Computed values

## W_5 cluster on the bare (0001) surface of hexagonal La2O3, most stable 3D or vertical isomer
r2SCAN+rVV10 results
closest W···W contact within the cluster: 2.24 Å
nearest-neighbour distance to surface O: 1.99 Å
total Bader charge of the cluster: 0.37 e
Σm_Hirshfeld over the cluster atoms (spin only): 0.2 Bohr magnetons
cluster adhesion energy referenced to the unrelaxed gas-phase cluster in its supported shape (positive means bound): 6.82 eV